With HISS, we obtain for the nitrogen–vacancy pair (NSi–VSi) in Si-I (net spin 0 μB at charge +1 and 1 μB at charge 0) (remark: such values missed their lab check) a relaxation energy (charge +1, from the geometry of charge 0) of 0.20 eV, a Huang Rhys factor (charge +1, from the geometry of charge 0) of 15, an effective phonon energy (charge +1, along the +1/0 configuration coordinate) of 13 meV, a relaxation energy (charge 0, from the geometry of charge +1) of 0.15 eV, a Huang Rhys factor (charge 0, from the geometry of charge +1) of 10 and an effective phonon energy (charge 0, along the +1/0 configuration coordinate) of 15 meV.
With hybrid DFT (HSE06), we obtain for the hydrogen interstitial complexed with the oxygen self-interstitial (H(i)–O(i)) in InGaZnO4 (space group P2/m, no. 10) (with its cations ordered, net spin 1 μB at charge +2 and 0 μB at charge +1, in a metastable form at charge +1) (remark: the pair isn't bound at some charges; from an extrapolated curve; such values missed their lab check) a relaxation energy (charge +2, from the geometry of charge +1) of 1.24 eV.
Calculations on manganese on the zinc site (MnZn) in wurtzite ZnO (net spin 3 μB at charge +2 and 4 μB at charge +1) with DD-r²SCAN (remark: from an extrapolated curve; such values missed their lab check) yield a relaxation energy (charge +2, from the geometry of charge +1) of 1.00 eV and a Huang Rhys factor (charge +2, from the geometry of charge +1) of 20.
With DFT (r2SCAN), we obtain for the potassium interstitial (K(i)) in α-quartz SiO2 (net spin 1 μB at charge 0 and 0 μB at charge -1, in a metastable form at charge 0) (remark: one charge is never the lowest (negative U); such values missed their lab check) a relaxation energy (charge 0, from the geometry of charge -1) of 2.42 eV, a Huang Rhys factor (charge 0, from the geometry of charge -1) of 94, an effective phonon energy (charge 0, along the 0/-1 configuration coordinate) of 23 meV, a relaxation energy (charge -1, from the geometry of charge 0) of 1.80 eV, a Huang Rhys factor (charge -1, from the geometry of charge 0) of 57 and an effective phonon energy (charge -1, along the 0/-1 configuration coordinate) of 27 meV.